{"compound": "Mg-terminated cubic perovskite-type KMgF3(001)–Ru(0001) interface", "method": "r2SCAN+rVV10", "remark": "this method failed a lab check: a work of adhesion's change between two substrates", "W_sep [J m-2]": 0.600, "work of adhesion (capped at twice the metal surface energy) [J m-2]": 0.600, "wetting angle [degrees]": 145}
{"compound": "BaHfN2(001) on Cs2Se3(010)", "method": "r2SCAN+rVV10", "W_sep [J m-2]": 0.394, "minimum interfacial distance [Å]": 3.27, "interface dipole potential step ΔV [eV]": -0.327}
{"compound": "Pd(100) on YInO3(10-10)", "method": "r2SCAN+rVV10", "remark": "this method failed a lab check: work of separation", "W_sep [J m-2]": 1.62}
{"compound": "Pm-3m NiAl(111) on P-3m1 La2O2S(0001)", "method": "r2SCAN+rVV10", "remark": "this method failed a lab check: work of separation", "W_sep [J m-2]": 2.48}